Calculated properties

PBEsol predicts that Cr3Ru (space group Pm-3n) (on the lattice of Cr3Co) has an average distance from each atom to its closest neighbor of 2.283 Å and an average Ru-site bond length (12 nearest neighbors) of 2.480 Å.
LDA predicts that PbMg2Se2Te (space group P3m1) has a computed lowest direct bandgap of 1.282 eV.
r2SCAN predicts that MnAu5 (space group Pmmn) (no spin) has an a of 3.625 Å, a lattice parameter b of 8.712 Å, a lattice parameter c of 6.317 Å, a mass per unit volume of 17.31 g/cm^3 and an average distance from each atom to its closest neighbor of 2.747 Å.
HISS predicts that Hf3MnPd12 (space group P4/mmm) (+4.5% shear strain between [001] and [110]) has a magnetic moment of 0.30 Bohr magnetons per atom.